DFT results

Task: estimate the r2SCAN meta-GGA result for trigonal magnesium copper lead phosphide Mg₃Cu₂Pb₂P₄ [P-3m1].
Answer: theoretical VBM–CBM gap 0.00 eV

Q: What does HSE06 hybrid DFT give for monoclinic thallium copper zirconium selenide Tl₂Cu₂ZrSe₄ [C2/m] (+1% (001) biaxial strain, out-of-plane dimension fixed)?
A: The theoretical VBM–CBM gap is 1.01 eV.

Task: estimate the DFT (PBEsol) result for trigonal HgSiS [P3m1].
Answer: theoretical VBM–CBM gap 0.40 eV

Task: estimate the HSE06 hybrid DFT result for KAg2PO4 [I-42m].
Answer: theoretical VBM–CBM gap 2.44 eV

Task: estimate the HSE06 hybrid DFT result for monoclinic Ga₃Al₅PAs₇ [Pm] (constrained to the In₃Al₅PAs₇ lattice).
Answer: theoretical VBM–CBM gap 1.53 eV

Task: estimate the DFT (PBEsol) result for hexagonal intermetallic PdNiSn [P-62m].
Answer: theoretical VBM–CBM gap 0.00 eV

Task: estimate the HSE06 hybrid DFT result for triclinic SnPbCd₂Br₄I₄ [P-1] (+2.25% (100) biaxial strain, out-of-plane dimension fixed).
Answer: theoretical VBM–CBM gap 2.92 eV

Q: What does GW (G₀W₀@HSE06) give for B6P5As [Cm]?
A: The theoretical VBM–CBM gap is 2.05 eV.